First-principles data

ordered Sn0.25Si1.25Ge0.5C (P3m1), (10-10) biaxial strain, ε = -1.5% / GGA-PBE (remark: doubtful) / energy relative to the unstrained cell 5.993 meV/atom